Calculated properties

1. chromium(III) nitride (space group I4/mmm), N-site O, 1 in 16: PBEsol net spin moment of the cell 0.436 μB, largest spin moment on one atom 1.912 μB
2. MoTaS4 (space group Pm), two-dimensional (2D) nanosheet, 1 layer: r²SCAN+rVV10 density of states within about 0.2 eV of the Fermi level 0.402 states/eV per atom
3. ordered Mo0.5W0.5Si2 (space group Cmmm): optB86b-vdW (remark: doubtful: it includes the strain energy of another functional's geometry) formation energy -0.39 eV/atom
4. ordered Hf1.5Ti1.5MoN2 (space group C2): optB88-vdW density of states within about 0.4 eV of the Fermi level 0.587 states/eV per atom